Computed values

At the WC level, a La-for-Ba substitution in barium bismuth selenide Ba4BiSe2 in I4_1/amd, no. 141 (1 in 16) (remark: doubtful: it includes the strain energy of another functional's geometry) shows a substitution energy of 0.75 eV.
According to r2SCAN+SOC, a P-for-Te substitution in iridium gold telluride Ir2AuTe4 in Fd-3m, no. 227 (1 in 32) (remark: doubtful: it includes the strain energy of another functional's geometry) has a substitution energy of 0.30 eV.
At the r2SCAN+SOC level, an In-for-Au substitution (site 1 of 2) in La2Au3Ag intermetallic in Fmmm, no. 69 (1 in 18) (remark: doubtful: it includes the strain energy of another functional's geometry) shows a substitution energy of 0.16 eV.
At the DFT-HSE06 level, Ga substituting for Al in Hf2PtAl2 in P4/mbm (1 in 16) shows a substitution energy of -0.06 eV.
According to PET-OMat-S (machine-learned potential), a Cd-for-In substitution in a sheet of InGeS3 (1 in 8) has a substitution energy of 0.47 eV.
According to r2SCAN+rVV10, a Pb-for-Y substitution (8-fold site) in yttrium silicide Y5Si3 in P6_3/mcm, no. 193 (1 in 30) has a substitution energy of 1.79 eV.
At the DFT-HSE06 level, an In-for-Ag substitution (next to 5 Ag and 7 Au) in Au7Ag5 intermetallic in C2/m, no. 12 (1 in 15) shows a substitution energy of -0.48 eV.
At the r2SCAN+SOC level, a Ga-for-Al substitution in NbNi2Al intermetallic in P6_3/mmc, no. 194 (1 in 8) shows a substitution energy of 0.28 eV.